First-principles data

At the HSE06 + Boltzmann transport with a constant mean free path level, beta-PdBi (after r2SCAN structural relaxation, unit cell with b < a < c) (remark: the same calculation in r2SCAN missed its lab check) shows an apparent carrier density from the size of the mean Hall coefficient at 295 K of 5.47 ×10²² cm⁻³ and a Hall mobility at 295 K per nm of mean free path of 0.767 cm²/(V s).
According to HSE06 on r2SCAN geometries, an In atom (bonded to 6 O; 2.21 Å from the defect) at an O vacancy (charge +2; the missing O was bonded to 2 In, 1 Ga and 1 Zn; nearest metals Zn at 2.0 Å, In at 2.2 Å, Ga at 2.3 Å, In at 2.6 Å and Zn at 3.1 Å) in In-Ga-Zn oxide (amorphous, 4:2:3 metal atomic ratio) (remark: such values missed their lab check, which had only other elements; a learned potential made the glass) has a quadrupole coupling C_Q of ¹¹⁵In of -276 MHz.